- t-HfO₂:Sr (P42/nmc) with 6.25% Sr on the cation sublattice and 3.12% charge-compensating V_O on the O sublattice, 0% biaxial strain relative to the polar phase's (111) plane, lowest-energy orientation for this phase, one Hf₃₀Sr₂O₆₂ SQS cell: DFT-LDA (remark: not checked against measurements; the tetragonal cell is distorted, and is tetragonal only on average) computed bandgap energy (counting any defect levels) 4.17 eV
- cation-anion co-doped m-ZrO₂ (P21/c), Al on 12.5% of cation sites, F on 6.25% of anion sites, no applied stress, one SQS realization with cell contents Zr₂₈Al₄O₆₀F₄: hybrid DFT (HSE06) (remark: not checked against measurements) computed bandgap energy (counting any defect levels) 5.51 eV
- Y,Nb-codoped polar orthorhombic ZrO₂ (Pca2₁) with 6.25% Y and 6.25% Nb on the cation sites, (001) film with εxx = εyy = 0% in the film plane, one Zr₂₈Y₂Nb₂O₆₄ SQS supercell, homogeneous reversal via space group Pbcm, O atoms traversing the cation planes: HSE06 on r²SCAN+rVV10 geometries computed bandgap energy (at the transition state) 4.75 eV
- wurtzite GaN doped with 25% Er on the cation sites, no applied stress, one SQS realization with cell contents Ga₃₆Er₁₂N₄₈: DFT (PBEsol) (remark: the same calculation in HSE06 missed its lab check; 4f levels left out) computed bandgap energy (counting any defect levels) 1.86 eV
- Zn/Ta co-doped rocksalt GaN with 8.33% Zn and 4.17% Ta on the cation sites, no applied stress, one SQS realization with cell contents Ga₄₂Zn₄Ta₂N₄₈: DFT-LDA (remark: the same calculation in HSE06 missed its lab check) computed bandgap energy (counting any defect levels) 0.59 eV
- polar orthorhombic (Pca21) Hf0.5Zr0.5O2 with Si on 6.25% of the cation sites and uncompensated vacancies on 3.12% of the O sites, stress-free, one quasi-random Hf15Zr15Si2O62 cell: HSE06 on r²SCAN+rVV10 geometries (remark: not checked against measurements; the polar phase is strongly distorted) computed bandgap energy (counting any defect levels) 2.20 eV
- GaN in the flat-layer P6_3/mmc-type hexagonal structure (planarity imposed), with Mg on 16.7% and Ti on 16.7% of cation sites, no applied stress, one SQS realization with cell contents Ga₃₂Mg₈Ti₈N₄₈: HSE06 on r²SCAN+rVV10 geometries (remark: this method missed its lab check) computed bandgap energy (counting any defect levels) 2.08 eV
- t-HfO₂:Sc (P42/nmc) with 6.25% Sc on the cation sublattice and 1.56% charge-compensating V_O on the O sublattice, -1% biaxial strain relative to the polar phase's (111) plane, lowest-energy orientation for this phase, one Hf₃₀Sc₂O₆₃ SQS cell: HSE06 on r²SCAN+rVV10 geometries (remark: not checked against measurements; the tetragonal cell is distorted, and is tetragonal only on average) computed bandgap energy (counting any defect levels) 5.86 eV
- rock-salt MgO with 4 Be for Mg in 16 formula units, one quasi-random cell, (111) film clamped to the lattice of TiN, space group P1: HSE06 on r²SCAN+rVV10 geometries (remark: not checked against measurements; for one orientation of the dopants) computed bandgap energy 6.25 eV
- polar orthorhombic (Pca21) Hf0.5Zr0.5O2 with Y on 3.12% of the cation sites, Ga on 3.12% of the cation sites and compensating vacancies on 1.56% of the O sites, stress-free, one quasi-random Hf15Zr15YGaO63 cell: DFT (r2SCAN) (remark: not checked against measurements) computed bandgap energy (counting any defect levels) 4.00 eV
- Cd-substituted polar orthorhombic HfO₂ with Cd on 6.25% of cation sites and 3.12% of the O sites vacant to compensate it, no applied stress, one SQS realization with cell contents Hf₃₀Cd₂O₆₂: hybrid DFT (HSE06) (remark: not checked against measurements) computed bandgap energy (counting any defect levels) 4.72 eV
- (Ta + N)-doped rutile TiO₂ (16-f.u. cell, 1 Ti replaced with Ta, 1 O replaced with N), stress-free Cm structure, most stable atomic arrangement found: HSE06 on r²SCAN+rVV10 geometries (remark: not checked against measurements) computed bandgap energy 3.13 eV
- La-substituted polar orthorhombic HfO₂ with La on 6.25% of cation sites and 1.56% of the O sites vacant to compensate it, (001)-oriented film at -1% biaxial strain, single Hf₃₀La₂O₆₃ special quasirandom structure: DFT (r2SCAN) (remark: not checked against measurements) computed bandgap energy (counting any defect levels) 4.06 eV
- Ge-doped tetragonal ZrO₂ (P42/nmc) with 6.25% of the cation sites substituted, 0% biaxial strain relative to the polar phase's (001) plane, lowest-energy orientation for this phase, one Zr₃₀Ge₂O₆₄ SQS cell: HSE06 on r²SCAN+rVV10 geometries (remark: not checked against measurements) computed bandgap energy (counting any defect levels) 5.91 eV
- Er-substituted polar orthorhombic HfO₂ with Er on 18.8% of cation sites and 4.69% of the O sites vacant to compensate it, no applied stress, one SQS realization with cell contents Hf₂₆Er₆O₆₁: hybrid DFT (HSE06) (remark: not checked against measurements; the polar phase is strongly distorted; 4f levels left out) computed bandgap energy (counting any defect levels) 5.55 eV
- t-ZrO₂:Y (P42/nmc) with 12.5% Y on the cation sublattice and 3.12% charge-compensating V_O on the O sublattice, -2% biaxial strain relative to the polar phase's (111) plane, lowest-energy orientation for this phase, one Zr₂₈Y₄O₆₂ SQS cell: DFT (r2SCAN) (remark: not checked against measurements; the tetragonal cell is distorted, and is tetragonal only on average) computed bandgap energy (counting any defect levels) 4.40 eV